Compound	Space group	Method	Remark	Result
OSe₃Te	#1	r2SCAN+rVV10	no self-trapped carrier was found	self-trapping energy E_ST of a hole 0.00 eV
AlN₃SiSr	#4	r2SCAN+rVV10	no self-trapped carrier was found	self-trapping energy E_ST of a hole 0.00 eV
CdGeN₂	#33	r²SCAN	no self-trapped carrier was found	self-trapping energy E_ST of a hole 0.00 eV
CuC₆O₂NH₄	#14	r2SCAN+rVV10	-	self-trapping energy E_ST of a hole 0.217 eV; self-trapped hole level depth 0.63 eV
CdTe₃Zn₂	#9	r2SCAN+rVV10	no self-trapped carrier was found	self-trapping energy E_ST of a hole 0.00 eV
InMg₂N₄Sb	#31	r²SCAN	no self-trapped carrier was found	self-trapping energy E_ST of a hole 0.00 eV
Mg₂N₃V	#36	r²SCAN	no self-trapped carrier was found	self-trapping energy E_ST of a hole 0.00 eV
Al₇GaN₈	#8	r²SCAN	no self-trapped carrier was found	self-trapping energy E_ST of a hole 0.00 eV
O₆PbTi₂	#60	r²SCAN	-	self-trapping energy E_ST of a hole 0.36 eV; self-trapped hole level depth 1.22 eV
CdCsLuTe₃	#63	r²SCAN	no self-trapped carrier was found	self-trapping energy E_ST of a hole 0.00 eV
Cu₂Se₂SiTe₂Zn	#5	r²SCAN	no self-trapped carrier was found	self-trapping energy E_ST of a hole 0.00 eV
BeP₂Sn	#122	r²SCAN	no self-trapped carrier was found	self-trapping energy E_ST of a hole 0.00 eV